DFT results

Task: estimate the GW (G0W0 from PBE) result for B2 caesium chloride (+0.75% equibiaxial strain in (111)).
Answer: calculated smallest direct gap 7.871 eV
Experiment gives unstrained CsCl (Pm-3m) a band gap of 8.2 eV.

Task: estimate the DFT-PBE result for monoclinic Y3LaSi6N8O6 (Cm) (remark: doubtful: it includes the strain energy of another functional's geometry).
Answer: energy of formation -2.16 eV per atom

Task: estimate the DFT-PBEsol result for half-Heusler BiPtLu.
Answer: density of states within about 0.2 eV of the Fermi level 0.084 states/eV per atom

Task: estimate the DFT-PBEsol result for cubic Sn3ScSi4 (Pm-3m).
Answer: density of states within about 0.2 eV of the Fermi level 0.593 states/eV per atom

Task: estimate the DFT (LDA) result for tetragonal SnCdO2 (P4/nmm).
Answer: volume 19.1 Å³ per atom

Q: What does PET-OMat-S (machine-learned potential) give for trigonal SnCdCu2O4 (P-3m1) (at p = 8 GPa)?
A: The volume is 14.0 Å³ per atom.

Task: estimate the DFT-PBEsol result for orthorhombic SnSi2 (Imm2) (in the GeSi2 lattice).
Answer: density of states within about 0.2 eV of the Fermi level 0.036 states/eV per atom

Q: What does HSE06@PBE give for trigonal GaIn3Se3S (P3m1) ((0001) plane strained biaxially by +2.25%, remaining dimensions unchanged)?
A: The calculated smallest direct gap is 0.725 eV.

Q: What does PBEsol+SOC give for hexagonal close-packed titanium?
A: The density of states within about 0.2 eV of the Fermi level is 1.060 states/eV per atom.

Q: What does MACE-MPA-0 (machine-learned potential) give for monoclinic TaAlSr2S6 (C2/m) (remark: without LO-TO splitting)?
A: The top optical phonon is 399 cm⁻¹.

Task: estimate the DFT-PBEsol result for tetragonal V6Na3N11 (P4bm) (at p = 10 GPa).
Answer: lattice constant a 10.94 Å, lattice constant c 3.824 Å, density 3.838 g/cm³, mean distance to the nearest neighbour 1.891 Å, shortest distance from Na to its first shell of neighbours 2.607 Å and longest distance from Na to its first shell of neighbours 3.267 Å

Q: What does DFT-r2SCAN give for orthorhombic Bi8AuPd (C222) (-3% equibiaxial strain in (100))?
A: The lattice constant a is 6.895 Å, the lattice constant b is 12.47 Å, the lattice constant c is 6.620 Å, the density is 11.52 g/cm³, the mean distance to the nearest neighbour is 2.935 Å and the shortest distance from Au to its first shell of neighbours is 3.016 Å.